First-principles data

Q: What does optB88-vdW//r2SCAN+rVV10 give for the reaction O-H* + HfCl4 → O-HfCl3* + HCl at a full inhibitor layer of 2,2,6,6-tetramethyl-3,5-heptanedione (enol) (bound by Hthd + OH* → C11H19O2* + H2O; 1.4 per nm²) on amorphous SiO2 film surface with an areal OH density of 4.1/nm² (1.45 nm² cell) (remark: not checked against measurements; a higher saddle may lie on the way; an unconfirmed saddle; one patch of a glass that a learned potential made; the reference layer relaxed to a lower form; the slab has a lower form)?
A: The transition-state level, with the zero of energy at the separated reactants is -0.45 eV, the ΔE‡ (from the adsorbed state) is 0.65 eV and the TS energy on the inhibited surface relative to that on the uninhibited surface, each at its best site is 0.24 eV.

Task: estimate the DD-RSH-CAM result for the point defect Se_Te in t-Te (remark: this method missed its lab check).
Answer: only stable charge state q 0.00 e

Q: What does ωB97M-V//ωB97X-D3(BJ) give for the product complex of the gas-phase ligand exchange Sc(N(CH3)2)3 + AlH3 → ScH(N(CH3)2)2 + AlH2(N(CH3)2) (singlet) (remark: not checked against measurements)?
A: The 298 K enthalpy referenced to the isolated reactants is -242.9 kJ mol⁻¹.

Task: estimate the r2SCAN with HSE06 band edges result for the point defect C_O in hexagonal La2O3 (P-3m1, No. 164) (on the 1a site with 6 La + 6 O neighbours at a mean 2.94 Å) (remark: a further charge may be stable).
Answer: highest thermodynamically stable charge state 6 e and lower limit of the stable charge states -2 e

Task: estimate the harmonic transition-state theory on RPBE//rev-vdW-DF2 result for the elementary step SiHCl3* + * → SiCl3* + H* on C54-TiSi2(111) with Si termination (remark: an adsorbed state has a lower form, perhaps behind a barrier; a pose with a barely broken bond is lower; an earlier saddle may be higher; only an estimate, as no saddle converged; the reactant is unbound in this method, so this means little).
Answer: base-10 logarithm of the forward reaction rate constant in s⁻¹ at 200 °C 9.7, base-10 logarithm of the forward reaction rate constant in s⁻¹ at 300 °C 10.0 and base-10 logarithm of the forward reaction rate constant in s⁻¹ at 400 °C 10.3

Task: estimate the HSE06 on r2SCAN geometries result for an O atom (bonded to 3 In; 3.20 Å from the defect) at interstitial H (charge +1; as a hydroxyl; nearest metals Zn at 2.4 Å, In at 2.5 Å, Ga at 2.5 Å, Ga at 2.5 Å and Zn at 2.6 Å) in amorphous In-Ga-Zn-O (In:Ga:Zn = 2:1:2) (remark: such values missed their lab check; a learned potential made the glass).
Answer: C_Q (e²qQ/h) of ¹⁷O -4.12 MHz

Task: estimate the DFT (r2SCAN) result for Ca/Hf co-substituted wurtzite GaN with cation-site fractions of 16.7% Ca and 16.7% Hf (stress-free, one quasi-random Ga32Ca8Hf8N48 cell, single domain) (remark: not checked against measurements).
Answer: e33 piezoelectric coefficient 1.29 C/m2, e31 piezoelectric coefficient -0.56 C/m2, e15 piezoelectric coefficient -0.27 C/m2 and effective piezoelectric stress coefficient e31,f of a clamped film -1.19 C/m2

Task: estimate the hybrid DFT (HSE06) result for an Al atom (bonded to 3 N at 1.88 to 1.91 Å; 1.9 Å from the defect's centre; 6.0 Å into the Al0.25Ga0.75N from the interface at the Ga face (0001) of Al0.25Ga0.75N) at an N vacancy (charge 0; spin moment 1 μB; 6.1 Å into the Al0.25Ga0.75N from the interface at the N face (000-1) of Al0.25Ga0.75N) in a stack of Al2O3 on Al0.25Ga0.75N(0001) (remark: one small model of the interface; the glass has partly ordered).
Answer: q_Al (IAO, ground state) 0.92 e

Task: estimate the r2SCAN ΔSCF on HSE06 geometries result for a Si atom (bonded to 3 O at 1.62 Å and 1 Si at 2.44 Å; 1.1 Å from the defect's centre; 2.3 Å into the amorphous SiO2 from the interface) at an O vacancy (charge 0; 1.4 Å into the amorphous SiO2 from the interface) in a stack of SiO2 on Si(001) (model 2) (remark: atoms' shifts narrowly missed their lab check; one small model of the interface; the frozen core made Si's shifts 12% too large in test molecules; includes this model's interface dipole).
Answer: Si 2p binding energy shift with respect to the average in the interior of defect-free silicon 3.02 eV

Task: estimate the harmonic transition-state theory on optB88-vdW//rev-vdW-DF2 result for scission of surface-bound CH3C into surface-bound CH3 and a carbon adatom on Mo(321) (remark: the same calculation in rev-vdW-DF2 missed its lab check on barriers).
Answer: base-10 logarithm of the forward reaction rate constant in s⁻¹ at 200 °C 2.4, base-10 logarithm of the forward reaction rate constant in s⁻¹ at 300 °C 4.4, base-10 logarithm of the forward reaction rate constant in s⁻¹ at 400 °C 5.8 and log10 of the reverse rate coefficient in s⁻¹ per surface site at 300 °C, for unit coverages of the reacting species 0.9

Q: What does rev-vdW-DF2 give for adsorbed Ti atom (Ti_ad) on free-standing monolayer 1T-ZrS2 (remark: such values missed their lab check)?
A: The (0/-) defect level above the top of the valence band is 1.08 eV, the (0/-) defect level below the bottom of the conduction band is 0.06 eV, the ε(0/-1) − E_vac is -5.51 eV, the (-/2-) defect level above the top of the valence band is 1.41 eV, the (-/2-) defect level below the bottom of the conduction band is -0.28 eV and the ε(-1/-2) − E_vac is -5.18 eV.

Q: What does DFT (r2SCAN) give for the point defect Zr_Zn in zinc oxide (ZnO) (charge +2)?
A: The Zr off-site displacement Δr is 0.09 Å.

Q: What does PBE0-D3(BJ)//ωB97X-D3(BJ) give for gaseous Hf(NH2)(NMe2) (name: amido(dimethylamido)hafnium) (remark: not checked against measurements; more diffuse functions might bind the anion more)?
A: The adiabatic electron affinity is 0.17 eV and the negative-ion vertical detachment energy is 0.29 eV.

Q: What does optB86b-vdW on r2SCAN geometries give for Mo on Zr's site in Zr (P63/mmc) (remark: not checked against measurements)?
A: The impurity formation energy of Mo with μ_Mo = E_bulk(Mo) is 1.09 eV.

Q: What does r2SCAN with semicore states give for a Zn atom (bonded to 4 O at 2.00 to 2.06 Å) in InGaZnO4 (amorphous, quench rate = 3 K/ps) (defect-free, quenched sample 4) (remark: such values missed their lab check; a learned potential made the glass)?
A: The nuclear quadrupole coupling constant C_Q of ⁶⁷Zn is 10.5 MHz.

Q: What does optB88-vdW//rev-vdW-DF2 give for the dissociation of adsorbed IrH(PF3)2 into adsorbed Ir(PF3)2 and H on Ir(111) (remark: the same calculation in rev-vdW-DF2 missed its lab check)?
A: The barrier height from the adsorbed reactant to the transition state is 0.12 eV.

Task: estimate the LAK on r2SCAN geometries result for an In atom (bonded to 5 O; 2.99 Å from the defect) at interstitial H (charge -1; as H on metal; nearest metals Ga at 1.8 Å, In at 1.8 Å, Zn at 2.9 Å, In at 3.0 Å and In at 3.3 Å) in amorphous In-Ga-Zn-O (In:Ga:Zn = 3:1:2) (remark: such values missed their lab check, which had only other elements; a learned potential made the glass; usually not the lowest form at this charge).
Answer: ¹¹⁵In C_Q -279 MHz

Q: What does r2SCAN+rVV10 give for Hf(OiPr)4 adsorbed on bare W(110) (coverage 0.67 per nm², intact)?
A: The net Bader charge of the adsorbate is -0.55 e and the change in work function on adsorption (ΔΦ) is -1.55 eV.

Task: estimate the DFT (r2SCAN) result for the point defect F_C in 4H-SiC (in its lowest form at each charge) (remark: not checked against measurements).
Answer: trace of the relaxation volume tensor for q = +3, E_F at the VBM 5.1 Å^3, Ω_rel for q = +3 with E_F at the conduction-band minimum 6.2 Å^3, formation energy shift per percent of tensile biaxial (001) strain, q = +3, at E_F = E_V -236 meV/%, strain sensitivity of the defect formation energy under [100] uniaxial tensile stress, signed minimum over orientations (q = +3, Fermi level at VBM) -107 meV/% and maximum strain derivative of the defect formation energy over orientations, uniaxial tension along [100], charge state +3, Fermi level at the VBM -88 meV/%

Task: estimate the PBE0-D4//rev-vdW-DF2 result for the sublimation In2(NMe2)4(Me)2(s) → In2(NMe2)4(Me)2(g) (molecular crystal, space group P21/c, 4 formula units per primitive cell, hypothetical packing copied from the Ga analogue, an ordered model of a disordered crystal) (remark: the same calculation in rev-vdW-DF2 missed its lab check on differences between like compounds; the real compound may be bridged, and far less volatile).
Answer: magnitude of the static lattice energy (vibrations neglected) 99.5 kJ mol⁻¹, heat of sublimation at 298 K (approximated as static energy − 2RT) 94.5 kJ mol⁻¹ and D4 term of the sublimation energy excluding zero-point and thermal effects 112.0 kJ mol⁻¹

Task: estimate the r2SCAN+rVV10 result for a single Au atom adsorbed on free-standing pentagonal PdSe2 monolayer (remark: such values missed their lab check).
Answer: (+/0) defect level above the top of the valence band -0.13 eV, (+/0) defect level below the bottom of the conduction band 1.74 eV, ε(+1/0) − E_vac -5.74 eV, (0/-) defect level above the top of the valence band 1.04 eV, (0/-) defect level below the bottom of the conduction band 0.57 eV and ε(0/-1) − E_vac -4.58 eV

Q: What does DFT (r2SCAN) give for an In atom (neighbours O at 2.11, 2.14, 2.25, 2.34, 2.38 and 2.41 Å; nearest metal Ga at 3.17 Å; 5.49 Å from the defect) at an O vacancy (charge +1; the missing O was bonded to 3 In and 1 Zn; nearest metals In at 2.2 Å, In at 2.2 Å, Zn at 2.7 Å, In at 2.8 Å and Zn at 3.7 Å) in amorphous In-Ga-Zn-O (In:Ga:Zn = 10:1:1) (remark: not checked against measurements; a learned potential made the glass; this method's Ga and In couplings were 30 to 70% too small in two measured radicals; the isotropic part lacks core polarization; this form is never the stable one in HSE06)?
A: The a_iso(¹¹⁵In) is 79.7 MHz, the ¹¹⁵In HFCC (smallest-magnitude principal component) is 78.9 MHz, the A_mid(¹¹⁵In) (hyperfine principal value of intermediate magnitude) is 79.0 MHz and the ¹¹⁵In hyperfine coupling tensor principal component (largest in magnitude) is 81.0 MHz.

Task: estimate the harmonic transition-state theory on rev-vdW-DF2 result for the dissociation of cyclo[CH(O)CH2CH2CHCHCH]* into chd* and O* on the Ru(10-15) surface (chd: 1,3-cyclohexadiene) (remark: this method missed its lab check on barriers).
Answer: base-10 logarithm of the forward reaction rate constant in s⁻¹ at 200 °C 10.1, base-10 logarithm of the forward reaction rate constant in s⁻¹ at 300 °C 10.7, base-10 logarithm of the forward reaction rate constant in s⁻¹ at 400 °C 11.2 and log10 of the reverse rate coefficient in s⁻¹ per surface site at 300 °C, for unit coverages of the reacting species -2.2

Task: estimate the ωB97X-D3(BJ) result for the gas-phase oxidative-addition pathway from Ru(CO)3 + Si2H6 to Ru(SiH3)2(CO)3.
Answer: charge on the ruthenium centre in the product by Hirshfeld partitioning 0.17 e

Task: estimate the LDA on r2SCAN+rVV10 geometries result for a free-standing (100) film of 3 cation layers cut from tetragonal (P42/nmc) HfO2 (indexed on a 3.6 × 3.6 × 5.2 Å cell, bare) (remark: not checked against measurements).
Answer: parent-crystal ΔE vs. bulk monoclinic (P21/c) 114.6 meV per cation

Task: estimate the ωB97M-V//r2SCAN+rVV10 with a CCSD(T) cluster correction result for the etch step (*Si)2(*SiH)Si(OH) + HF(g) + HF(g) → (*Si)(*SiH)SiF(OH) + *SiH + HF(g) (HF breaking the Si-Si back bond, with a second HF as the proton's relay) on one-OH-one-H-per-dimer Si(100)-(2×1) with all OH on the same side of the row (1.18 nm² cell) (remark: r2SCAN+rVV10 missed its lab check on barriers).
Answer: ΔE‡ relative to the adsorbed state 1.91 eV, relative energy of the transition state, with the separated reactants as zero 0.64 eV and reverse activation barrier relative to the adsorbed products 1.79 eV

Task: estimate the r2SCAN-D4//PBE0-D3(BJ) result for the gas-phase reaction Nb(OiPr)5 + H2O → Nb(OH)(OiPr)4 + iPrOH (remark: not checked against measurements).
Answer: enthalpy change of the reaction at 298 K 7.6 kJ mol⁻¹

Q: What does r2SCAN ΔSCF give for a Ga atom (neighbours O at 1.80, 1.82 and 1.85 Å; H at 1.67 Å; nearest metal Ga at 2.83 Å; 1.67 Å from the defect) at an O vacancy holding one H (charge +1; as H on metal; the missing O was bonded to 2 Ga and 1 Zn; nearest metals Ga at 2.0 Å, Ga at 2.0 Å, Zn at 2.9 Å, Ga at 3.2 Å and Ga at 3.3 Å) in amorphous In-Ga-Zn-O (In:Ga:Zn = 1:3:2) (remark: not checked against measurements; a learned potential made the glass; without the cell's charged background, about 0.2 eV higher per unit of positive charge)?
A: The core-electron binding energy shift ΔCEBE of Ga 2p from the Ga mean in the defect-free film is 0.66 eV.

Q: What does DFT (LDA) give for La-doped polar orthorhombic ZrO2 (Pca2₁) with La on 6.25% of cation sites and charge-compensating vacancies on 1.56% of O sites ((111) film at +2% biaxial strain, one quasi-random Zr30La2O63 cell, single domain, axis 1 the long one and 3 along the polarization as counted from fluorite) (remark: not checked against measurements)?
A: The C11 is 313 GPa, the C22 is 349 GPa, the C33 is 348 GPa, the C23 is 116 GPa, the C13 is 98 GPa and the C12 is 118 GPa.

Q: What does optB88-vdW//rev-vdW-DF2 give for the reaction C2H2* → CHC* + H* on Si/Ti-terminated Ti5Si3(0001) (remark: the same calculation in rev-vdW-DF2 missed its lab check; its magnetic state may differ from rev-vdW-DF2's; the program warned about an electronic state; the barrier may be too low, as DFT didn't follow the whole path)?
A: The transition-state level on the energy profile, with the gas-phase reactant as zero is -3.11 eV.

Task: estimate the ωB97M-V//PBE0-D3(BJ) result for the gas-phase reaction Hf(MeCp)2Me(OMe) → Hf(MeCp)2Me + OMe (remark: not checked against measurements).
Answer: ΔH_diss(298 K) of the bond 444.7 kJ mol⁻¹, reaction Gibbs energy, Δ_rG, at T = 298 K and p = 1 bar 389 kJ mol⁻¹, reaction Gibbs energy, Δ_rG, at T = 500 K and p = 1 bar 352 kJ mol⁻¹ and reaction Gibbs energy, Δ_rG, at T = 700 K and p = 1 bar 314 kJ mol⁻¹

Q: What does r2SCAN+rVV10//rev-vdW-DF2 give for an adlayer of SiF on Ni/Si-terminated NiSi(010) (axes b < a < c) (1.16 nm² cell) (remark: not checked against measurements; the surface itself rearranges; at best metastable in rev-vdW-DF2; a forced packing, past saturation)?
A: The Ē_f per adsorbate (θ = 13.9 nm⁻², zero of energy: HF(g), SiH4(g), H2(g)) is -1.27 eV.